Computed values

Task: estimate the RPBE on r2SCAN+rVV10 geometries result for a polar Pca2_1 HfO2(001) slab between the (111) faces of two gold electrodes shorted together (single-domain film of 8 cation layers, sharp interfaces, fcc Au electrodes strained to the film lattice, P relative to cubic fluorite) (remark: the same calculation in r2SCAN+rVV10 missed its lab check; an electrode reconstructed; includes any change in the interface's bonding).
Answer: change in the electron barrier on polarization switching (pointing away from the electrode minus toward it) 0.00 eV

Task: estimate the RPBE on r2SCAN+rVV10 geometries result for an MFM capacitor at V = 0 (film: Pca21 Hf0.5Zr0.5O2 (001), both electrodes: RuO2 (100) with O termination) (8 cation planes thick, ordered alloy, rutile RuO2 strained to fit the film, abrupt single-domain model, polarization counted from cubic fluorite) (remark: the same calculation in r2SCAN+rVV10 missed its lab check; sensitive to spin; includes any change in the interface's bonding).
Answer: change in the electron barrier on polarization switching (pointing away from the electrode minus toward it) 1.46 eV

Q: What does spin-polarized r2SCAN+rVV10 on geometries relaxed without spin give for a short-circuited Pt(111)/wurtzite Al0.67Sc0.33N(0001)/Pt(111) capacitor (8 cation planes thick, ordered alloy with zigzag chains of the rarer cation, fcc Pt strained to fit the film, abrupt single-domain model, with 2/3 N added for each outermost cation at its top interface, at the top electrode) (remark: the same calculation in r2SCAN+rVV10 missed its lab check; an electrode reconstructed; includes any change in the interface's bonding)?
A: The change in the electron barrier on polarization switching (pointing away from the electrode minus toward it) is 0.11 eV.

Task: estimate the RPBE on r2SCAN+rVV10 geometries result for the Mo(111)/Pca2_1-ZrO2(111)/Mo(111) junction in short circuit (t = 6 cation planes, Mo (bcc) strained to film, abrupt, single-domain, P relative to Fm-3m fluorite) (remark: the same calculation in r2SCAN+rVV10 missed its lab check; the electrode is strained by up to 6.8%; includes any change in the interface's bonding).
Answer: change in the electron barrier on polarization switching (pointing away from the electrode minus toward it) -0.30 eV

Q: What does PBEsol with a finer k-mesh on r2SCAN+rVV10 geometries give for a polar Pca2_1 Hf0.5Zr0.5O2(111) slab between the (0001) faces of two ruthenium electrodes shorted together (10-cation-layer ordered-alloy film, hcp Ru coherently strained to it, single domain, atomically abrupt interfaces, cubic fluorite as the polarization reference) (remark: the same calculation in r2SCAN+rVV10 missed its lab check; includes any change in the interface's bonding)?
A: The change in the electron barrier on polarization switching (pointing away from the electrode minus toward it) is -0.20 eV.

Task: estimate the r2SCAN+rVV10 result for a shorted capacitor of tetragonal (P4mm) PbTiO3 (001) between Pt(001) electrodes (17 cation planes thick, ending in TiO2, fcc Pt strained to fit the film, abrupt single-domain model) (remark: this method missed its lab check; includes any change in the interface's bonding).
Answer: change in the electron barrier on polarization switching (pointing away from the electrode minus toward it) 0.49 eV, change in the electron barrier on polarization switching (pointing away from the electrode minus toward it, scaled to a thick film) 0.53 eV and effective screening length 0.025 Å

Task: estimate the LDA on r2SCAN+rVV10 geometries result for an MFM capacitor at V = 0 (film: Pca21 Hf0.5Zr0.5O2 (001), both electrodes: TaN (111) with Ta termination) (single-domain ordered-alloy slab with 8 cation planes, rock-salt-structured TaN strained to match it, abrupt contacts, P = 0 for cubic fluorite) (remark: the same calculation in r2SCAN+rVV10 missed its lab check; an electrode reconstructed; includes any change in the interface's bonding).
Answer: change in the electron barrier on polarization switching (pointing away from the electrode minus toward it) -0.57 eV

Task: estimate the spin-polarized r2SCAN+rVV10 on geometries relaxed without spin result for an MFM capacitor at V = 0 (film: Pca21 HfO2 (001), both electrodes: NbN (111) with Nb termination) (8 cation layers thick, NbN (NaCl structure) strained to the film's in-plane lattice, single-domain state, abrupt interfaces, polarization zero at cubic fluorite) (remark: the same calculation in r2SCAN+rVV10 missed its lab check; includes any change in the interface's bonding).
Answer: change in the electron barrier on polarization switching (pointing away from the electrode minus toward it) -0.65 eV

Task: estimate the TASK on r2SCAN+rVV10 geometries result for a short-circuited Rh(001)/KNbO3(001)/Rh(001) capacitor with a tetragonal P4mm film (17 cation planes thick, ending in KO, fcc Rh strained to fit the film, abrupt single-domain model) (remark: the same calculation in r2SCAN+rVV10 missed its lab check; a band edge is near the Fermi level in r2SCAN+rVV10, so carriers may spill into the film; includes any change in the interface's bonding).
Answer: change in the electron barrier on polarization switching (pointing away from the electrode minus toward it) 0.70 eV

Q: What does r2SCAN+rVV10 give for a polar Pca2_1 ZrO2(111) slab between the (0001) faces of two ruthenium electrodes shorted together (6 cation layers thick, hcp Ru strained to match the film, abrupt interfaces, single domain, polarization relative to cubic fluorite) (remark: this method missed its lab check; includes any change in the interface's bonding)?
A: The change in the electron barrier on polarization switching (pointing away from the electrode minus toward it) is -0.23 eV, the change in the electron barrier on polarization switching (pointing away from the electrode minus toward it, scaled to a thick film) is -0.20 eV and the effective screening length is -0.028 Å.

Q: What does RPBE on r2SCAN+rVV10 geometries give for a wurtzite ZnO(0001) capacitor with Ru(0001) electrodes under short-circuit boundary conditions (8 cation planes thick, hcp Ru strained to fit the film, abrupt single-domain model) (remark: the same calculation in r2SCAN+rVV10 missed its lab check; carriers spilled into the film in r2SCAN+rVV10, so barriers and fields reflect a pinned band edge, not the interface; includes any change in the interface's bonding)?
A: The change in the electron barrier on polarization switching (pointing away from the electrode minus toward it) is -0.96 eV.

Task: estimate the PBEsol on r2SCAN+rVV10 geometries result for ferroelectric orthorhombic (Pca2_1) HfO2(001) sandwiched between short-circuited Si-terminated NiSi2(001) electrodes (film thickness 8 cation planes, fluorite-structured NiSi2 strained in-plane to match the film, atomically sharp interfaces, single-domain state, P measured from cubic fluorite) (remark: the same calculation in r2SCAN+rVV10 missed its lab check; the electrode is strained by up to 6.7%; an electrode reconstructed; includes any change in the interface's bonding).
Answer: change in the electron barrier on polarization switching (pointing away from the electrode minus toward it) 0.18 eV

Task: estimate the TASK on r2SCAN+rVV10 geometries result for a shorted capacitor of tetragonal (P4mm) PbTiO3 (001) between RuO2-ended SrRuO3(001) electrodes (21 cation planes thick, ending in PbO, cubic perovskite SrRuO3 strained to fit the film, abrupt single-domain model) (remark: the same calculation in r2SCAN+rVV10 missed its lab check; carriers spilled into the film in r2SCAN+rVV10, so barriers and fields reflect a pinned band edge, not the interface; includes any change in the interface's bonding).
Answer: change in the electron barrier on polarization switching (pointing away from the electrode minus toward it) 1.60 eV

Task: estimate the RPBE on r2SCAN+rVV10 geometries result for a wurtzite GaN(0001) capacitor with Co(0001) electrodes under short-circuit boundary conditions (8 cation planes thick, hcp Co strained to fit the film, abrupt single-domain model) (remark: the same calculation in r2SCAN+rVV10 missed its lab check; an electrode reconstructed; includes any change in the interface's bonding).
Answer: change in the electron barrier on polarization switching (pointing away from the electrode minus toward it) -0.47 eV

Q: What does PBEsol on r2SCAN+rVV10 geometries give for a polar Pca2_1 Hf0.5Zr0.5O2(001) slab between the (110) faces of two molybdenum electrodes shorted together (8 cation planes thick, ordered alloy, bcc Mo strained to fit the film, abrupt single-domain model, polarization counted from cubic fluorite, with 1/2 O added for each outermost cation at its top interface, at the bottom electrode) (remark: the same calculation in r2SCAN+rVV10 missed its lab check; includes any change in the interface's bonding)?
A: The change in the electron barrier on polarization switching (pointing away from the electrode minus toward it) is 0.19 eV.

Task: estimate the r2SCAN+rVV10 result for a shorted capacitor of polar (Pca21) Hf0.5Zr0.5O2 (001) between W(110) electrodes (8 cation planes thick, ordered alloy, bcc W strained to fit the film, abrupt single-domain model, polarization counted from cubic fluorite, with Y in place of all the outermost cations and 1/2 O removed for each outermost cation at its top interface, at the top electrode) (remark: this method missed its lab check; includes any change in the interface's bonding).
Answer: change in the electron barrier on polarization switching (pointing away from the electrode minus toward it) 1.60 eV, change in the electron barrier on polarization switching (pointing away from the electrode minus toward it, scaled to a thick film) 1.81 eV and effective screening length 0.146 Å

Q: What does PBEsol with a finer k-mesh on r2SCAN+rVV10 geometries give for a wurtzite-type AlN(0001) capacitor with Ti-terminated TiN(111) electrodes at zero bias (8 cation layers thick, rock-salt TiN strained to match the film, abrupt interfaces, single domain) (remark: the same calculation in r2SCAN+rVV10 missed its lab check; sensitive to spin; includes any change in the interface's bonding)?
A: The change in the electron barrier on polarization switching (pointing away from the electrode minus toward it) is -0.28 eV.

Task: estimate the r2SCAN+rVV10 result for a wurtzite Al0.67Sc0.33N(0001) capacitor with Re(0001) electrodes under short-circuit boundary conditions (abrupt-interface single-domain model, film of 8 cation layers, zigzag-chain ordering of the minority cation, hcp Re coherently strained to the film) (remark: this method missed its lab check; includes any change in the interface's bonding).
Answer: change in the electron barrier on polarization switching (pointing away from the electrode minus toward it) -0.10 eV, change in the electron barrier on polarization switching (pointing away from the electrode minus toward it, scaled to a thick film) -0.09 eV and effective screening length -0.004 Å

Task: estimate the PBEsol on r2SCAN+rVV10 geometries result for a short-circuited Cr(001)/BaTiO3(001)/Cr(001) capacitor with a tetragonal P4mm film (TiO2-terminated film of 17 cation planes, bcc Cr electrodes coherently strained to the film, sharp interfaces, monodomain) (remark: the same calculation in r2SCAN+rVV10 missed its lab check; sensitive to spin; carriers spilled into the film in r2SCAN+rVV10, so barriers and fields reflect a pinned band edge, not the interface; includes any change in the interface's bonding).
Answer: change in the electron barrier on polarization switching (pointing away from the electrode minus toward it) 0.58 eV

Q: What does spin-polarized r2SCAN+rVV10 on geometries relaxed without spin give for an MFM capacitor at V = 0 (film: Pca21 HfO2 (001), both electrodes: TiN (111) with Ti termination) (6 cation layers thick, TiN (NaCl structure) strained to the film's in-plane lattice, single-domain state, abrupt interfaces, polarization zero at cubic fluorite) (remark: the same calculation in r2SCAN+rVV10 missed its lab check; the film is so thin that its interfaces distort its middle; includes any change in the interface's bonding)?
A: The change in the electron barrier on polarization switching (pointing away from the electrode minus toward it) is -0.08 eV.

Task: estimate the PBEsol on r2SCAN+rVV10 geometries result for FE KNbO3 (tetragonal, P4mm, (001) orientation) between the Ni-terminated faces of two NiAl(001) electrodes shorted together (t_FE = 17 cation layers, KO-terminated, NiAl (CsCl type) strained to the FE lattice, sharp interfaces, single domain) (remark: the same calculation in r2SCAN+rVV10 missed its lab check; a band edge is near the Fermi level in r2SCAN+rVV10, so carriers may spill into the film; includes any change in the interface's bonding).
Answer: change in the electron barrier on polarization switching (pointing away from the electrode minus toward it) 0.73 eV

Q: What does PBEsol with a finer k-mesh on r2SCAN+rVV10 geometries give for a short-circuited Ir(001)/BaTiO3(001)/Ir(001) capacitor with a tetragonal P4mm film (17 cation planes thick, ending in BaO, fcc Ir strained to fit the film, abrupt single-domain model) (remark: the same calculation in r2SCAN+rVV10 missed its lab check; carriers spilled into the film in r2SCAN+rVV10, so barriers and fields reflect a pinned band edge, not the interface; includes any change in the interface's bonding)?
A: The change in the electron barrier on polarization switching (pointing away from the electrode minus toward it) is -0.88 eV.

Task: estimate the LDA on r2SCAN+rVV10 geometries result for FE BaTiO3 (tetragonal, P4mm, (001) orientation) between the Co-terminated faces of two CoAl(001) electrodes shorted together (t_FE = 17 cation layers, TiO2-terminated, CoAl (CsCl type) strained to the FE lattice, sharp interfaces, single domain) (remark: the same calculation in r2SCAN+rVV10 missed its lab check; carriers spilled into the film in r2SCAN+rVV10, so barriers and fields reflect a pinned band edge, not the interface; includes any change in the interface's bonding).
Answer: change in the electron barrier on polarization switching (pointing away from the electrode minus toward it) 0.58 eV

Q: What does r2SCAN+rVV10 give for a tetragonal BaTiO3(001) film (space group P4mm) between two short-circuited SrO-terminated SrIrO3(001) electrodes (17 cation layers, TiO2-terminated, cubic perovskite SrIrO3 strained to match the film, abrupt interfaces, single domain) (remark: this method missed its lab check; includes any change in the interface's bonding)?
A: The change in the electron barrier on polarization switching (pointing away from the electrode minus toward it) is 0.63 eV, the change in the electron barrier on polarization switching (pointing away from the electrode minus toward it, scaled to a thick film) is 0.87 eV and the effective screening length is 0.112 Å.